Computed values

compound, symmetry, experiment, theory, static dielectric constant
In6O12W, R-3, -, r2SCANh, 35
Cd4HgTe5, I-4, -, r2SCAN meta-GGA, 13
zinc-blende TeZn, -, static permittivity 10.1 (300 K), r2SCANh, 10
Ca2N2Zn, I4/mmm, -, r2SCAN meta-GGA, 14
CaMgF4, P21/c, -, r2SCAN meta-GGA, 7
LaO20Zr9, P1, -, "r2SCAN, with HSE06's ε∞", 26
InNa3O3, P-1, -, r2SCAN meta-GGA, 8
B2BaO6Pb, R-3, -, r2SCANh, 12
AlO4Ta, Pbcn, -, r2SCAN meta-GGA, 33
1:2 ordered perovskite Ba3MgO9Ta2, -, "static permittivity 24 (ceramic, at 10 GHz)", r2SCANh, 27
Sr2Al2O5, Ima2, -, HSE06 hybrid DFT, 16
Sr(N3)2, Fddd, static permittivity 8.3, r2SCANh, 6